DFT results

Crystal	Space group	System	Method	Remark	Result
orthorhombic Sr3LaCu2O8	No. 38	neutral lanthanum vacancy, La-rich	DFT (r2SCAN)	-	unrelaxed defect formation energy 13.95 eV; ΔM_net 0.0 μ_B
orthorhombic Lu2ZrO5	No. 63	native lutetium interstitial	r²SCAN with HSE06 band edges	-	zero-phonon line (ZPL) for hole capture at q = +1 4.36 eV; lattice relaxation energy for hole capture by the +1 charge state 1.04 eV; average phonon energy for hole capture in charge state +1 51 meV; classical activation energy for non-radiative capture of a hole by the defect with charge +1 2.64 eV; PL peak position for radiative hole capture by the +1 charge state 3.32 eV; emission linewidth at 300 K for hole capture by the +1 charge state 0.63 eV
BaMg5As4	P-3m1	Mg on Ba's site, in the growth that favours it most	r²SCAN with HSE06 band edges	-	formation energy (charge +2, Fermi level at VBM) 1.53 eV; formation energy (charge 0, Fermi level at VBM) 0.53 eV
Sn0.619Cr0.381Se2	No. 164	randomly mixed alloy	r²SCAN+rVV10	-	mean abs. μ_spin in Cr spheres 2.80 μ_B; mean abs. μ_spin in Se spheres 0.09 μ_B
Li4Ta3NbO12	R3	O vacancy, site 9b at 0.05 0.34 0.61	r²SCAN with HSE06 band edges	further charges may be stable	zero-phonon line (ZPL) for hole capture at q = +1 4.04 eV; lattice relaxation energy for hole capture by the +1 charge state 1.15 eV; average phonon energy for hole capture in charge state +1 65 meV; lower limit of the Huang-Rhys parameter for hole capture at q = +1 17.6; classical activation energy for non-radiative capture of a hole by the defect with charge +1 1.82 eV; PL peak position for radiative hole capture by the +1 charge state 2.89 eV
hexagonal MgCN2 (magnesium carbodiimide)	No. 194	lithium interstitial	r²SCAN with HSE06 band edges	further charges may be stable	emission linewidth at 300 K for hole capture by the 0 charge state 1.08 eV
MoS2 (moly disulfide)	-	migration of the silicon interstitial, bulk 2H, q=0	DFT (r2SCAN)	this method missed its lab check	barrier height for (0 0 1) in-plane migration 0.81 eV
Na2PbI4	Cmmm	Eu on Na's site, in the growth that favours it most	r²SCAN+rVV10 with HSE06 band edges	-	formation energy (charge +1, Fermi level at VBM) -1.52 eV; formation energy (charge 0, Fermi level at VBM) 1.55 eV; formation energy (charge -1, Fermi level at VBM) 4.33 eV; formation energy (charge -2, Fermi level at VBM) 7.61 eV; formation energy (charge -3, Fermi level at VBM) 11.29 eV; formation energy (charge -4, Fermi level at VBM) 15.01 eV
rhombohedral BaGeF6 (barium fluorogermanate)	No. 148	(11-20) slab, F-terminated, with F and F beneath, from the bulk band edges	DFT (r2SCAN)	-	valence band maximum below the vacuum level 9.71 eV
GaTe0.5S0.5	No. 194	randomly mixed alloy	r²SCAN+rVV10	-	ΔH_f -0.56 eV/atom
tetragonal Mn5GeB2	No. 140	(001) slab, Ge-terminated, with 2 Mn beneath and, on the other side, terminated by 2 Mn, with MnB2 beneath	DFT (r2SCAN)	-	mean E_surf 1.67 J/m2; mean tensile surface stress averaged over in-plane directions 1.1 N/m
YAlTeO6	P-31c	N on O's site	r²SCAN with HSE06 band edges	further charges may be stable	number of singly occupied orbitals in the +3 charge state 0.00; number of singly occupied orbitals in the +2 charge state 1; number of singly occupied orbitals in the 0 charge state 1; number of singly occupied orbitals in the -1 charge state 0.00
Sc3Si5	Fdd2	(010) surface, ending in half a plane of ScSi over Si	DFT (r2SCAN)	-	directionally averaged tensile surface stress 1.1 N/m
rhombohedral bismuth(III) iodide	-	fluorine-for-iodine substitution	hybrid DFT (HSE06)	-	transition level ε(0/2-) measured from the VBM 2.47 eV; transition level ε(0/2-) measured down from the CBM 0.61 eV
orthorhombic CoAsS (cobalt arsenide sulfide)	No. 31	(110) slab, AsS-terminated, with 2 Co beneath	DFT (r2SCAN)	-	directionally averaged tensile surface stress 0.1 N/m
LaSiBO5	P31	interstitial H, in the growth that favours it most	r²SCAN with HSE06 band edges	-	defect formation energy E^f for a mid-gap Fermi level 1.73 eV